Simulation summary

Formula	Symmetry	Case	Functional	Result
monoclinic In3Ga2AlSb6	P2, #3	-	LDA	calculated highest occupied to lowest unoccupied eigenvalue gap 0.015 eV
tetragonal ordered Sn0.25Si0.25Ge0.5	P-4m2, #115	Pb on the Si site (site 2 of 2), on 1 of 6 sublattice sites	r2SCAN	calculated highest occupied to lowest unoccupied eigenvalue gap 0.079 eV
tetragonal ZnInAlTe4	I-4, #82	Pb on the Al site, on 1 of 5 sublattice sites	DD-r2SCANH	calculated highest occupied to lowest unoccupied eigenvalue gap 0.823 eV; total spin magnetic moment of the cell 1 Bohr magnetons; largest atomic spin magnetic moment 0.134 Bohr magnetons
monoclinic Cd2Hg8S5Se5	Cm, #8	-	vdW-DF2	calculated highest occupied to lowest unoccupied eigenvalue gap 0.000 eV
Sn4PtS10	P-3m1	neutral Sn vacancy (site 2 of 2), 45-atom cell	LDA	calculated highest occupied to lowest unoccupied eigenvalue gap 0.000 eV
orthorhombic CsGaBr4	Pnma, #62	neutral vacancy on the Br sublattice (site 1 of 3), 24 atoms/cell	DD-RSH-CAM	calculated highest occupied to lowest unoccupied eigenvalue gap 3.328 eV; total spin magnetic moment of the cell 1 Bohr magnetons; largest atomic spin magnetic moment 0.351 Bohr magnetons
Ag2CdGeSe2Te2	Fmm2	As substituting for Te, 1 in 8	PBEsol	calculated highest occupied to lowest unoccupied eigenvalue gap 0.000 eV
triclinic MgAuF5	P-1, #2	-	HSE06	calculated highest occupied to lowest unoccupied eigenvalue gap 4.464 eV
monoclinic Sn2Ge3Si7	Cm, #8	-	PBEsol	calculated highest occupied to lowest unoccupied eigenvalue gap 0.163 eV
orthorhombic In3GaP2As2	Fmm2, #42	Ge on the As site, on 1 of 8 sublattice sites	HSE06	calculated highest occupied to lowest unoccupied eigenvalue gap 0.000 eV
Sn5Ge2Si5	P1	Tl substituting for Sn (site 1 of 5), 1 in 10	HSE06	calculated highest occupied to lowest unoccupied eigenvalue gap 0.000 eV
Sb4Te3	R-3m	-	HSE06	calculated highest occupied to lowest unoccupied eigenvalue gap 0.073 eV